Calculated properties

| compound | case | functional | remark | binding energy offset of the nickel 2p3/2 photoemission peak from the substrate's own peak [eV] |
|---|---|---|---|---|
| clean (010)-oriented NiSi surface (Pnma convention, b shorter than a and c) | surface Ni atom (bonded to 5 Si, and to Cl of the adsorbate; level with the adsorbate-free surface's top heavy atom) beside intact adsorbed MoCl5, coverage 0.89 per nm² | PBEsol ΔSCF on r²SCAN+rVV10 geometries | its lab check passed, but had no case like this; the thin slab distorts; the surface is metastable, as it has a lower form; partly dissociated, with a bond stretched by over 18%; at best metastable, as a reacted form is lower | -1.06 |